Computed values

| Compound | Theory | Result |
|---|---|---|
| P63/mmc Lu(0001) on I41/amd YVO4(100) | r²SCAN+rVV10 | shortest distance across 2.14 Å; interface dipole -1.08 eV |
| In/O-terminated diamond (001) metal-semiconductor junction | r2SCAN meta-GGA | interface energy -2.38 J/m² |